First-principles data

the reaction Ru(acac)3* → Ru(CH3C(O)CHC(CH2)O)(acac)2* + H* on Ru(0001) precovered with 7.5 H per nm², 1.59 nm² cell, acac: acetylacetonate; harmonic transition-state theory on RPBE//rev-vdW-DF2 (remark: may be too fast, as any rise to the separated fragments isn't counted; the reactant is unbound in this method, so this means little); log₁₀ of the forward rate constant kf (s⁻¹) at 200 °C: 11.4; log₁₀ of the forward rate constant kf (s⁻¹) at 300 °C: 11.7; log₁₀ of the forward rate constant kf (s⁻¹) at 400 °C: 11.9
decomposition of adsorbed cyclo[C(CCH)CCHCHCHCH] to adsorbed cyclo[C(C)CCHCHCHCH] and adsorbed CH on Mo(110); harmonic transition-state theory on rev-vdW-DF2 (remark: this method missed its lab check on barriers); log₁₀ of the forward rate constant kf (s⁻¹) at 200 °C: 1.8; log₁₀ of the forward rate constant kf (s⁻¹) at 300 °C: 3.8; log₁₀ of the forward rate constant kf (s⁻¹) at 400 °C: 5.2; log10 of the backward rate constant in site⁻¹ s⁻¹ at 300 °C and unit coverages: 2.7
reaction AlH(dmap)* → Al(dmap)* + H* on Cu(111), dmap: 1-dimethylamino-2-propoxide; harmonic transition-state theory on RPBE//rev-vdW-DF2; log₁₀ of the forward rate constant kf (s⁻¹) at 200 °C: 12.9; log₁₀ of the forward rate constant kf (s⁻¹) at 300 °C: 13.0; log₁₀ of the forward rate constant kf (s⁻¹) at 400 °C: 13.1; log10 of the backward rate constant in site⁻¹ s⁻¹ at 300 °C and unit coverages: 11.1
CH3I_ad → CH3_ad + I_ad on PtSi (011) (Si-terminated, axes b < a < c); harmonic transition-state theory on optB88-vdW//rev-vdW-DF2 (remark: the same calculation in rev-vdW-DF2 missed its lab check on barriers); log₁₀ of the forward rate constant kf (s⁻¹) at 200 °C: 8.1; log₁₀ of the forward rate constant kf (s⁻¹) at 300 °C: 8.8; log₁₀ of the forward rate constant kf (s⁻¹) at 400 °C: 9.3; log10 of the backward rate constant in site⁻¹ s⁻¹ at 300 °C and unit coverages: -10.4; log10 of the reactive sticking probability at 300 °C: -1.4
CH3C(O)NCH2(ads) → CH3C(O)NCH(ads) + H(ads) on the Rh(111) surface; harmonic transition-state theory on RPBE//rev-vdW-DF2; log₁₀ of the forward rate constant kf (s⁻¹) at 200 °C: 6.2; log₁₀ of the forward rate constant kf (s⁻¹) at 300 °C: 7.4; log₁₀ of the forward rate constant kf (s⁻¹) at 400 °C: 8.3; log10 of the backward rate constant in site⁻¹ s⁻¹ at 300 °C and unit coverages: 7.5; log10 of the reactive sticking probability at 300 °C: -2.7
reaction H2* + F* → HF* + H* on Si-terminated tetragonal WSi2(112); harmonic transition-state theory on rev-vdW-DF2 (remark: this method missed its lab check on barriers); log10(kf/s⁻¹) at 200 °C, per site at unit coverages: -8.5; log10(kf/s⁻¹) at 300 °C, per site at unit coverages: -5.4; log10(kf/s⁻¹) at 400 °C, per site at unit coverages: -3.3; log10 of the backward rate constant in site⁻¹ s⁻¹ at 300 °C and unit coverages: 5.9
reaction Ta((CH3)3CN)(N(CH3)2)(NH)* → Ta((CH3)3CN)(N(CH3)2)N* + H* on N-terminated ε-TaN(10-11); harmonic transition-state theory on optB88-vdW//rev-vdW-DF2 (remark: the same calculation in rev-vdW-DF2 missed its lab check on barriers); log₁₀ of the forward rate constant kf (s⁻¹) at 200 °C: 1.4; log₁₀ of the forward rate constant kf (s⁻¹) at 300 °C: 3.3; log₁₀ of the forward rate constant kf (s⁻¹) at 400 °C: 4.6; log10 of the backward rate constant in site⁻¹ s⁻¹ at 300 °C and unit coverages: -1.2
cleavage of surface-bound BN into adsorbed B and N atoms on the Al-terminated (110) facet of γ-TiAl; harmonic transition-state theory on r2SCAN+rVV10//rev-vdW-DF2 (remark: the same calculation in rev-vdW-DF2 missed its lab check on barriers; the slab's lower magnetic state isn't used); log₁₀ of the forward rate constant kf (s⁻¹) at 200 °C: 4.0; log₁₀ of the forward rate constant kf (s⁻¹) at 300 °C: 5.6; log₁₀ of the forward rate constant kf (s⁻¹) at 400 °C: 6.8; log10 of the backward rate constant in site⁻¹ s⁻¹ at 300 °C and unit coverages: 3.4
the reaction cyclo[CH(SiH)CHCHCHCH]* → cyclo[CH(Si)CHCHCHCH]* + H* on Si-terminated hexagonal MoSi2(10-11); harmonic transition-state theory on rev-vdW-DF2 (remark: this method missed its lab check on barriers); log₁₀ of the forward rate constant kf (s⁻¹) at 200 °C: 11.7; log₁₀ of the forward rate constant kf (s⁻¹) at 300 °C: 11.9; log₁₀ of the forward rate constant kf (s⁻¹) at 400 °C: 12.1; log10 of the backward rate constant in site⁻¹ s⁻¹ at 300 °C and unit coverages: 7.4
the reaction SiHF2* → SiF2* + H* on Si-terminated MnP-type RhSi(011) (axes b < a < c); harmonic transition-state theory on rev-vdW-DF2 (remark: this method missed its lab check on barriers); log₁₀ of the forward rate constant kf (s⁻¹) at 200 °C: 11.0; log₁₀ of the forward rate constant kf (s⁻¹) at 300 °C: 11.4; log₁₀ of the forward rate constant kf (s⁻¹) at 400 °C: 11.7; log10 of the backward rate constant in site⁻¹ s⁻¹ at 300 °C and unit coverages: 9.4
the reaction H2* + Cl* → HCl* + H* on Ni-terminated δ-Ni2Si(100) (axes b < a < c); harmonic transition-state theory on rev-vdW-DF2 (remark: this method missed its lab check on barriers; only an estimate, as no saddle converged); log10(kf/s⁻¹) at 200 °C, per site at unit coverages: 2.2; log10(kf/s⁻¹) at 300 °C, per site at unit coverages: 4.1; log10(kf/s⁻¹) at 400 °C, per site at unit coverages: 5.4; log10 of the backward rate constant in site⁻¹ s⁻¹ at 300 °C and unit coverages: 12.6
the reaction CCNH* → CCN* + H* on Ni/Si-terminated NiSi(111); harmonic transition-state theory on optB88-vdW//rev-vdW-DF2 (remark: the same calculation in rev-vdW-DF2 missed its lab check on barriers); log₁₀ of the forward rate constant kf (s⁻¹) at 200 °C: 0.4; log₁₀ of the forward rate constant kf (s⁻¹) at 300 °C: 2.7; log₁₀ of the forward rate constant kf (s⁻¹) at 400 °C: 4.4; log10 of the backward rate constant in site⁻¹ s⁻¹ at 300 °C and unit coverages: -0.1
the reaction HCHO* → CH2* + O* on Si-terminated TaSi2(10-12); harmonic transition-state theory on RPBE//rev-vdW-DF2 (remark: the surface itself rearranges); log₁₀ of the forward rate constant kf (s⁻¹) at 200 °C: 5.2; log₁₀ of the forward rate constant kf (s⁻¹) at 300 °C: 6.6; log₁₀ of the forward rate constant kf (s⁻¹) at 400 °C: 7.6; log10 of the backward rate constant in site⁻¹ s⁻¹ at 300 °C and unit coverages: -4.9; log10 of the reactive sticking probability at 300 °C: -1.8
the reaction CH2OH* → CH2* + OH* on Si-terminated Mo5Si3(110); harmonic transition-state theory on rev-vdW-DF2 (remark: this method missed its lab check on barriers); log₁₀ of the forward rate constant kf (s⁻¹) at 200 °C: 8.9; log₁₀ of the forward rate constant kf (s⁻¹) at 300 °C: 9.6; log₁₀ of the forward rate constant kf (s⁻¹) at 400 °C: 10.1; log10 of the backward rate constant in site⁻¹ s⁻¹ at 300 °C and unit coverages: -1.8
the reaction Ir(acac)2* + O* → Ir(acac)* + CH3C(O)2CHC(CH3)O* on Ir(211), acac: acetylacetonate; harmonic transition-state theory on rev-vdW-DF2 (remark: this method missed its lab check on barriers; the barrier may be far too high, as the path may not begin at the reactant's lowest pose); log10(kf/s⁻¹) at 200 °C, per site at unit coverages: -11.0; log10(kf/s⁻¹) at 300 °C, per site at unit coverages: -6.9; log10(kf/s⁻¹) at 400 °C, per site at unit coverages: -3.9; log10 of the backward rate constant in site⁻¹ s⁻¹ at 300 °C and unit coverages: 0.8
the reaction Al(iPr-amd)(CH3)2* → Al(CH3)2* + iPr-amd* on Al/Co-terminated CoAl(110), iPr-amd: N,N'-diisopropylacetamidinate; harmonic transition-state theory on optB88-vdW//rev-vdW-DF2 (remark: the same calculation in rev-vdW-DF2 missed its lab check on barriers); log₁₀ of the forward rate constant kf (s⁻¹) at 200 °C: 12.3; log₁₀ of the forward rate constant kf (s⁻¹) at 300 °C: 12.5; log₁₀ of the forward rate constant kf (s⁻¹) at 400 °C: 12.7; log10 of the backward rate constant in site⁻¹ s⁻¹ at 300 °C and unit coverages: 9.8; log10 of the reactive sticking probability at 300 °C: 0.0
the reaction CH3CH(CH3)NCCH2* → CH3CH(CH3)N* + CH2C* on Al/Ni-terminated NiAl(110); harmonic transition-state theory on rev-vdW-DF2 (remark: this method missed its lab check on barriers); log₁₀ of the forward rate constant kf (s⁻¹) at 200 °C: 2.6; log₁₀ of the forward rate constant kf (s⁻¹) at 300 °C: 4.4; log₁₀ of the forward rate constant kf (s⁻¹) at 400 °C: 5.7; log10 of the backward rate constant in site⁻¹ s⁻¹ at 300 °C and unit coverages: 1.7; log10 of the reactive sticking probability at 300 °C: 0.0
surface step SiCl2N(CH3)2(ads) → SiClN(CH3)2(ads) + Cl(ads) on CsCl-structured RuSi(110) with mixed Ru/Si termination; harmonic transition-state theory on r2SCAN+rVV10//rev-vdW-DF2 (remark: the same calculation in rev-vdW-DF2 missed its lab check on barriers); log₁₀ of the forward rate constant kf (s⁻¹) at 200 °C: 7.4; log₁₀ of the forward rate constant kf (s⁻¹) at 300 °C: 8.5; log₁₀ of the forward rate constant kf (s⁻¹) at 400 °C: 9.2; log10 of the backward rate constant in site⁻¹ s⁻¹ at 300 °C and unit coverages: 10.3
reaction SiF* + H* → HF* + Si* on Si-terminated C54-TiSi2(111); harmonic transition-state theory on RPBE//rev-vdW-DF2 (remark: a lower path, on which other bonds change too, may exist); log10(kf/s⁻¹) at 200 °C, per site at unit coverages: -3.3; log10(kf/s⁻¹) at 300 °C, per site at unit coverages: -0.4; log10(kf/s⁻¹) at 400 °C, per site at unit coverages: 1.7
splitting of CH2CNC* into CH2C* + CN* on the mixed cobalt/silicon-terminated CoSi(100) surface; harmonic transition-state theory on rev-vdW-DF2 (remark: this method missed its lab check on barriers); log₁₀ of the forward rate constant kf (s⁻¹) at 200 °C: 2.4; log₁₀ of the forward rate constant kf (s⁻¹) at 300 °C: 4.5; log₁₀ of the forward rate constant kf (s⁻¹) at 400 °C: 5.9; log10 of the backward rate constant in site⁻¹ s⁻¹ at 300 °C and unit coverages: 7.5
reaction CH3N(C)CH2C(CH2)O* + O* → CH3N(C)CH2C(CH)O* + OH* on the Ni(111) surface; harmonic transition-state theory on optB88-vdW//rev-vdW-DF2 (remark: the same calculation in rev-vdW-DF2 missed its lab check on barriers); log10(kf/s⁻¹) at 200 °C, per site at unit coverages: 1.1; log10(kf/s⁻¹) at 300 °C, per site at unit coverages: 3.2; log10(kf/s⁻¹) at 400 °C, per site at unit coverages: 4.7; log10 of the backward rate constant in site⁻¹ s⁻¹ at 300 °C and unit coverages: 5.3
the reaction Ti(N(CH3)2)2N* + H* → Ti(N(CH3)2)N* + HN(CH3)2* on N/Ti-terminated TiN(100); harmonic transition-state theory on rev-vdW-DF2 (remark: this method missed its lab check on barriers; the saddle is only one stage's, and another may be higher; DFT didn't follow the whole path); log10(kf/s⁻¹) at 200 °C, per site at unit coverages: -3.2; log10(kf/s⁻¹) at 300 °C, per site at unit coverages: -0.3; log10(kf/s⁻¹) at 400 °C, per site at unit coverages: 1.8; log10 of the backward rate constant in site⁻¹ s⁻¹ at 300 °C and unit coverages: 8.7
surface reaction SiICH3* → CH3* + SiI* on the Si termination of TiSi(210) indexed with b < c < a; harmonic transition-state theory on rev-vdW-DF2 (remark: this method missed its lab check on barriers); log₁₀ of the forward rate constant kf (s⁻¹) at 200 °C: 0.9; log₁₀ of the forward rate constant kf (s⁻¹) at 300 °C: 3.0; log₁₀ of the forward rate constant kf (s⁻¹) at 400 °C: 4.5; log10 of the backward rate constant in site⁻¹ s⁻¹ at 300 °C and unit coverages: 8.5
the reaction SiH3Br* → SiH2Br* + H* on Si-terminated Mo3Si(110); harmonic transition-state theory on rev-vdW-DF2 (remark: this method missed its lab check on barriers; it probably has a faster way to split); log₁₀ of the forward rate constant kf (s⁻¹) at 200 °C: 10.9; log₁₀ of the forward rate constant kf (s⁻¹) at 300 °C: 11.3; log₁₀ of the forward rate constant kf (s⁻¹) at 400 °C: 11.7; log10 of the reactive sticking probability at 300 °C: 0.0
elementary step CH2CCH* + * → CH2* + CHC* on Si-terminated NiSi2(111); harmonic transition-state theory on optB88-vdW//rev-vdW-DF2 (remark: the same calculation in rev-vdW-DF2 missed its lab check on barriers); log₁₀ of the forward rate constant kf (s⁻¹) at 200 °C: -7.3; log₁₀ of the forward rate constant kf (s⁻¹) at 300 °C: -3.5; log₁₀ of the forward rate constant kf (s⁻¹) at 400 °C: -0.8; log10 of the backward rate constant in site⁻¹ s⁻¹ at 300 °C and unit coverages: 4.3